crystal & symmetry & system & functional & remark & result \\
\hline
H2PO4⁻-induced splitting of the Si–N bond of the water-solvated silicon nitride cluster Si(NHSiH3)(NH2)2-NH2 & - & 3 further explicit waters, etchant at 1 mol/L, associative path & r²SCAN-D4/SMD//B3LYP-D4 & this method missed its lab check; the change with temperature is unreliable; ωB97M-V's Si-N barriers are far below those from measured etch rates & log10 of the Eyring rate per bond in s⁻¹ (80 °C, 1 mol/L of etchant) 7.5; log10 of the Eyring rate per bond in s⁻¹ (160 °C, 1 mol/L of etchant) 6.7 \\
ZnSe (F-43m) with P on 6.25% of the Se sites (1.4×10²¹ cm⁻³) & - & periodic array of neutral dopants, at the undoped r2SCAN lattice, no spin-orbit coupling & LAK on r²SCAN geometries & not checked against measurements & Fermi level below the valence band edge (undoped host with as many holes in jellium) 0.219 eV \\
amorphous In-Zn-O with In:Zn = 1:3 & - & O atom (bonded to 2 In and 2 Zn; 3.48 Å from the defect) at an O vacancy (charge +2; the missing O was bonded to 1 In and 2 Zn; nearest metals Zn at 2.2 Å, In at 2.2 Å, Zn at 2.2 Å, Zn at 2.5 Å and Zn at 2.8 Å) & HSE06 on r²SCAN geometries & such values missed their lab check; a learned potential made the glass & quadrupole coupling C_Q of ¹⁷O 1.84 MHz \\
single Ru adatom at an A step (square microfacet) of Ru(0001) whose edge carries Mn in every third site & - & - & transition-state theory on RPBE with PBEsol's prefactor & the same calculation in r2SCAN+rVV10 missed its lab check on barriers; the added element's arrangement is assumed & rate per path of descending the step by a hop (25 °C) 0.0027 s⁻¹; rate per path of descending the step by a hop (100 °C) 2.7 s⁻¹; rate per path of descending the step by a hop (250 °C) 7200 s⁻¹; rate per path of descending the step by a hop (400 °C) 560000 s⁻¹ \\
alpha-Al2O3 & R-3c & Mg–Ca defect pair (Mg_Al–Ca_Al), in its lowest form at each charge & DD-r²SCAN & the pair may not be bound; not checked against measurements & transition level above valence band (-1/-2) 2.78 eV; pressure coefficient of the transition level's height above the valence band (-1/-2) 8 meV/GPa; pressure coefficient of the transition level's depth below the conduction band (-1/-2) 43 meV/GPa \\
amorphous In-Ga-Zn-O (In:Ga:Zn = 3:2:1) & - & O atom (bonded to 3 In and 1 Ga; 2.75 Å from the defect) at interstitial H (charge -1; as H on metal; nearest metals Ga at 1.6 Å, Ga at 2.9 Å, In at 3.0 Å, Zn at 3.5 Å and Ga at 3.5 Å) & LAK on r²SCAN geometries & such values missed their lab check; a learned potential made the glass; usually not the lowest form at this charge & quadrupole coupling C_Q of ¹⁷O -1.80 MHz \\
baddeleyite-type HfO2 & - & Mg–C defect pair (Mg_Hf–C_O), charge +1, spin 1/2, on the O site with 3 Hf at a mean 2.08 Å, about C1 symmetry, nucleus: Hf with 7 O at 2.01 to 2.27 Å and 1 C at 2.66 Å, 2.66 Å from the atom with the most spin & r²SCAN on HSE06 geometries & - & net spin on the atom (in its Voronoi cell) 0.007 electrons \\
Ga2O3 (amorphous) & - & O atom (bonded to 3 Ga; 2.59 Å from the defect) at interstitial H (charge +1; as a hydroxyl; nearest metals Ga at 2.5 Å, Ga at 2.5 Å, Ga at 2.7 Å, Ga at 2.9 Å and Ga at 3.1 Å) & HSE06 on r²SCAN geometries & such values missed their lab check; a learned potential made the glass & quadrupole coupling C_Q of ¹⁷O 5.43 MHz \\
amorphous In-Ga-O with In:Ga = 1:2 & - & In atom (bonded to 6 O at 2.10 to 2.33 Å), defect-free, quenched sample 4 & r²SCAN with semicore states & such values missed their lab check, which had only other elements; a learned potential made the glass & quadrupole coupling C_Q of ¹¹⁵In -164 MHz \\
H at an interstitial site in amorphous In-Ga-Zn oxide (In:Ga:Zn = 10:1:1 at. ratio) & - & mean over sites & DFT-HSE06 & a learned potential made the glass; not checked against measurements; some of its traps are shallow in r2SCAN, and may ionise in a larger cell & energy as a hydroxyl beside two trapped electrons less that as a hydride (charge -1) -0.32 eV \\
reactant complex of the gas-phase silylation Ni(tmeda)Cl2 + SiH2Cl2 → Ni(SiHCl2)(tmeda)Cl + HCl & - & triplet; tmeda: tetramethylethylenediamine & ωB97X-D3(BJ) & - & net spin population on the first reactant's atoms 1.98 \\
CHCF2 on Ir(100) & - & - & rev-vdW-DF2 & - & net Bader charge on the adsorbate -0.49 e; work function change on adsorption (one adsorbate per 1.19 nm²) 0.09 eV; highest harmonic wavenumber of the adsorbate 2967 cm-1 \\